DFT results

compound; symmetry; system; method; remark; result; lab value
Fe3Co2Ni7(001) slab; C2; 6.0 Å thin film; BEEF-vdW; -; theoretical electronic band gap 0.00 eV; -
Bi2SO6(001) slab; C2/c; 7.8 Å thin film; MACE-MPA-0 (machine-learned potential); -; surface energy 0.45 J m⁻²; -
CaPd2In7; I4/mmm; neutral In vacancy (5-fold site), 30 atoms/cell; DFT (PBEsol); -; N(E) within ~0.4 eV of EF 0.412 states/eV per atom; -
Co4NiCu2; R3m; Ir on the Co site (next to 6 Co, 3 Cu and 3 Ni), doped with 25% iridium; r2SCAN meta-GGA; -; "N(E) within ~0.4 eV of EF 0.814 states/eV per atom; spin polarization around the Fermi energy -51.36 %; M_tot per cell 6.719 Bohr magnetons; highest spin magnetic moment among all atomic sites 1.974 Bohr magnetons"; -
Ni8CuAu2; C2/m; -; PET-OMat-S (machine-learned potential); -; V/N 12.2 A^3/atom; -
Mg3Ni5O8; R-3m; Pd on the Ni site (site 1 of 3), substitution level 1/10; r2SCAN meta-GGA; not the ground state; "theoretical widest gap in the density of states around EF 1.166 eV; theoretical energy gap between occupied and unoccupied states 1.166 eV"; -
Zr5Si3; Fmmm; Hf on the Zr site (14-fold site), substitution level 1/20; r2SCAN meta-GGA; -; "unit-cell parameter a 9.880 Å; lattice parameter b 9.882 Å; c-axis lattice parameter 12.50 Å; average of the 14 shortest interatomic distances from the doping site 3.050 Å; volumetric strain based on volume per atom -0.202 %"; -
GaAl2PSb2; P3m1; S on the P site (next to 3 Al and 1 Ga), substitution level 1/6; r2SCAN+D3(BJ); doubtful; "M_tot per cell 0.375 Bohr magnetons; highest spin magnetic moment among all atomic sites 0.037 Bohr magnetons"; -
Nb5Mo4; P-3m1; (10-10) surface, 7.8 Å film; DFT (PBEsol); -; electron work function 3.89 eV; -
aluminium arsenide (AlAs); -; Sn on the Al site, substitution level 1/16; r2SCAN meta-GGA; -; "unit-cell parameter a 5.710 Å; average of the 4 shortest interatomic distances from the doping site 2.672 Å; volumetric strain based on volume per atom 1.802 %"; -
cubic elpasolite Rb2NaHoF6; -; K on the Rb site, substitution level 1/6; r2SCAN meta-GGA; doubtful: the cell isn't fully relaxed; "M_tot per cell 12 Bohr magnetons; highest spin magnetic moment among all atomic sites 3.929 Bohr magnetons"; -
TaNbV2N4; P-6m2; C on the N site (next to 3 Ta and 3 V), substitution level 1/16; vdW-DF-cx; -; N(E) within ~0.4 eV of EF 0.349 states/eV per atom; -
Ni5Si; -; (010) film, about 11 Å thick; r2SCAN meta-GGA; -; "N(E) within ~0.2 eV of EF 0.827 states/eV per atom; spin polarization around the Fermi energy -56.20 %; highest spin magnetic moment among all atomic sites 0.536 Bohr magnetons"; -
Ti4Al3(0001) slab; P63/m; 6.7 Å thin film; SG4; -; electron work function 4.31 eV; -
SrCa2Ir; Cmcm; -; PET-MAD-S 1.6 (machine-learned potential); -; "Hill shear modulus 15.55 GPa; polycrystalline Young's modulus (Hill) 39.05 GPa; ν_VRH 0.256; longitudinal wave speed cL in a polycrystal 3.136 km/s; shear sound speed (polycrystalline) 1.796 km/s; Debye temperature derived from elastic moduli 189.1 K"; -
V6WGe; Pm-3; neutral Ge-on-vanadium antisite defect, 32 atoms/cell; r2SCAN meta-GGA; -; N(E) within ~0.4 eV of EF 0.875 states/eV per atom; -
Hf3TiSe4Te4; P3m1; Sc on the Hf site (next to 3 Se and 3 Te), substitution level 1/9; rVV10; -; ΔE_sub -0.61 eV; -
Ta2Nb2V3C7; R-3m; -; r2SCAN meta-GGA; -; N(E) within ~0.4 eV of EF 0.454 states/eV per atom; -
Y6BiAs2S3; P-1; neutral As-on-S antisite (site 1 of 2), 36-atom cell, from the pure elements; PET-MAD-S 1.6 (machine-learned potential); -; formation energy E_f 0.88 eV; -
NiAs-type titanium(II) selenide; -; -; r2SCAN meta-GGA; -; "unit-cell parameter a 3.428 Å; c-axis lattice parameter 6.743 Å; density ρ 6.139 g/cc; mean nearest-neighbour (NN) spacing 2.600 Å; shortest interatomic distance d_min 2.600 Å"; a = 3.572, c = 6.205 Å (NiAs type, 298 K)
Ga6NP2As3; Pm; -; DFT-LDA; -; theoretical energy gap between occupied and unoccupied states 0.000 eV; -
V2PtNi8; C2/m; (100) surface, 12.4 Å film; WC; doubtful: it includes the strain energy of another functional's geometry; surface energy 3.46 J m⁻²; -
Cd2SSe(11-20) slab; P3m1; 8.4 Å thin film; r2SCAN meta-GGA; -; E_vac − E_CBM 4.11 eV; -
La4AgIn(110) slab; P4/mmm; 11.1 Å thin film; DFT (PBEsol); -; surface energy 0.81 J m⁻²; -
CoPt2Al4(10-11) slab; R-3m; 10.7 Å thin film; r2SCAN+rVV10; -; N(E) within ~0.2 eV of EF 0.199 states/eV per atom; -
Zr4GaN2S; P-6m2; -; HSE06 hybrid DFT; -; N(E) within ~0.4 eV of EF 0.338 states/eV per atom; -
PtIn2; I4/mcm; -; PET-OMat-S (machine-learned potential); -; formation energy -0.39 eV atom⁻¹; -
Fe2Pt2Ni5; -; (100) film, about 12 Å thick (on the ordered crystal's own axes), with Mn for the outermost Ni; DFT-LDA; -; "N(E) within ~0.2 eV of EF 1.203 states/eV per atom; spin polarization around the Fermi energy -40.52 %; highest spin magnetic moment among all atomic sites 3.179 Bohr magnetons"; -
Sc3GeTe2; C2/c; Sb substituting for Ge, 1 in 6; r2SCAN+rVV10; -; N(E) within ~0.4 eV of EF 0.421 states/eV per atom; -
Sr2Ca2Bi2S; I4/mmm; (100) surface, 10.3 Å film; BEEF-vdW; doubtful: it includes the strain energy of another functional's geometry; surface energy 0.54 J m⁻²; -
ZrVAg(100) slab; P4/nmm; 10.7 Å thin film; r2SCAN+SOC; -; electron work function 3.57 eV; -
GaBNP; -; In on the Ga site in a sheet, substitution level 1/8; HSE06 hybrid DFT; -; "theoretical widest gap in the density of states around EF 2.256 eV; theoretical energy gap between occupied and unoccupied states 2.256 eV"; -